Simulation summary

We ran DFT-r2SCAN on Ti12Mo2FeNi (space group Cmmm) and found that its mean distance from Ni to its 8 nearest neighbours is 2.669 Å.

We ran DFT-r2SCAN on orthorhombic Y-Co-Ni-Sn compound YCo2Ni2Sn6 (space group #42) and found that its mean distance from Ni to its 8 nearest neighbours is 2.638 Å.